DFT results

| Compound | Space group | System | Theory | Remark | Result |
|---|---|---|---|---|---|
| amorphous mixed oxide of indium, gallium and zinc in the atomic proportions 1:4:1 | - | Zn atom (bonded to 4 O at 1.88 to 1.97 Å), defect-free, quenched sample 7 | HSE06 on r2SCAN geometries | such values missed their lab check; a learned potential made the glass | QCC C_Q for Zn-67 15.2 MHz |
| the gas-phase protolysis W(OH)2Cl3 + H2O → W(OH)3Cl2 + HCl | - | - | transition-state theory with Eckart tunneling on ωB97M-V//ωB97X-D3(BJ) | this method missed its lab check on rates; strong spin-orbit coupling is left out | log10 rate constant (cm3 molecule-1 s-1, 100 °C, high-P limit) -15.2; log10 rate constant (cm3 molecule-1 s-1, 200 °C, high-P limit) -14.9; log10 rate constant (cm3 molecule-1 s-1, 300 °C, high-P limit) -14.7; log10 rate constant (cm3 molecule-1 s-1, 400 °C, high-P limit) -14.5 |
| β-Si3N4(0001) slab terminated by 6.0 NH2 and 6.0 NH per square nanometer of surface | - | surface N atom (bonded to 2 H and Si, and to Ti of the adsorbate; donating an H bond to Cl, donating an H bond to N; level with the adsorbate-free surface's top heavy atom) beside the adsorbed product of the step Hf-N-H* + TiCl4 → Hf-N-TiCl3* + HCl (earlier: HfCl4 binds at N-H and loses Cl as HCl, then NH3 replaces the grafted group's Cl with NH2, releasing HCl (three times)), coverage 0.67 per nm² | r2SCAN on r2SCAN+rVV10 geometries | the product may have lower forms | ground-state q_Bader(N) -1.68 e; q_Bader(N) with the core hole (hole charge included) -1.49 e |
| monoclinic HfO2 | - | C_O–Sn_Hf pair, charge +1, spin 1/2, on the O site with 3 Hf at a mean 2.08 Å, about C1 symmetry, nucleus: Sn with 5 O at 2.06 to 2.19 Å and 1 C at 2.14 Å, part of the defect, 2.14 Å from the atom with the most spin | hybrid DFT (HSE06) | this charge is never the stable one; the isotropic part lacks core polarization | isotropic ¹¹⁹Sn hyperfine coupling constant A_iso 739 MHz; anisotropic part (A∥ − a)/2 of the ¹¹⁹Sn hyperfine interaction 9.57 MHz |
| In2O3 with an amorphous structure | - | O atom (bonded to 4 In at 2.04 to 2.38 Å), defect-free, quenched sample 5 | DFT (r2SCAN) | such values missed their lab check; a learned potential made the glass | ¹⁷O C_Q 3.55 MHz; asymmetry parameter of the nuclear quadrupole interaction 0.67 |
| amorphous mixed oxide of indium, gallium and zinc in the atomic proportions 10:1:1 | - | In atom (with a share of the trapped electrons; neighbours O at 2.14, 2.17, 2.19 and 2.32 Å; nearest metal Ga at 2.75 Å; 1.62 Å from the defect) at an O vacancy (charge 0; the missing O was bonded to 2 In and 1 Ga; nearest metals Ga at 1.5 Å, In at 1.6 Å, In at 2.3 Å, In at 3.2 Å and In at 3.5 Å) | r2SCAN ΔSCF | not checked against measurements; a learned potential made the glass | In 3d core-level shift (CLS) from the mean In binding energy in the pristine film 0.08 eV |
| Cl-doped wurtzite CdSe (P6₃mc) with Cl on 2.78% of the Se sites (4.9×10²⁰ cm⁻³) | - | periodic array of neutral dopants, at the undoped r2SCAN+rVV10 lattice, no spin-orbit coupling | HSE06 on r2SCAN geometries | not checked against measurements | n/ND 1; calculated host bandgap before doping 1.556 eV |
| zinc-blende InP | F-43m | C on In's site, charge -1, C relaxed off the site | hybrid DFT (HSE06) | rough, as its electronic state depends on the k-points | smallest eigenvalue of the on-site force-constant matrix of C 3.7 eV/Å²; on-site force constant of C along the intermediate principal axis 21.4 eV/Å²; C self-force constant along the stiffest principal axis 21.4 eV/Å² |
| cubic ScAl | #221 | vacancy-assisted iron migration, on Sc's site, paired with a vacancy of Sc | optB86b-vdW on r2SCAN geometries | not checked against measurements; activation energies built on it missed their lab check | migration energy for three-dimensional diffusion 1.43 eV; energy of the highest solute–vacancy exchange transition state above the lowest-energy solute–vacancy pair 1.43 eV |
| van der Waals heterostructure of monolayer SnSe2 on polar monolayer Al2Se3 (α-In2Se3 structure) | - | 1×1 on 1×1 cells, the polar layer strained to fit, the polar layer's dipole away from SnSe2, which lies on its sixfold side | rev-vdW-DF2 with spin-orbit coupling | not checked against measurements | valence-band maximum (VBM) at Γ vs. vacuum above the slab -6.102 eV; wavefunction weight on layer 1 from the bottom at the valence band edge Ev 0.00 %; wavefunction weight on layer 2 from the bottom at the valence band edge Ev 100 %; E_CBM(M) − E_vac (top side) -5.424 eV; fraction of the CBM probability density in layer 1 from the bottom 8 %; fraction of the CBM probability density in layer 2 from the bottom 92 % |
| GaN | - | P_N–F_i pair, charge +3, C1 symmetry, local vibrational mode: the 5th highest of 5, in a phonon gap | DFT (r2SCAN) | its lab check passed, but had no case like this; the structure may be metastable in r2SCAN | harm. freq. 365 cm⁻¹ |
| gas-phase ligand exchange Ga(CH3)3 + Al(N(CH3)2)3 → Ga(N(CH3)2)(CH3)2 + Al(N(CH3)2)2(CH3) | - | - | collision-limit rate theory on PBE0-D3(BJ)//ωB97X-D3(BJ) | not checked against measurements; no saddle was found, and the real rate may be far lower; the pair may be trapped as a complex | common logarithm of an upper bound on the second-order rate coefficient in cm³ molecule⁻¹ s⁻¹ at 100 °C in the infinite-pressure limit -10.6; common logarithm of an upper bound on the second-order rate coefficient in cm³ molecule⁻¹ s⁻¹ at 200 °C in the infinite-pressure limit -10.2; common logarithm of an upper bound on the second-order rate coefficient in cm³ molecule⁻¹ s⁻¹ at 300 °C in the infinite-pressure limit -9.9; common logarithm of an upper bound on the second-order rate coefficient in cm³ molecule⁻¹ s⁻¹ at 400 °C in the infinite-pressure limit -9.8 |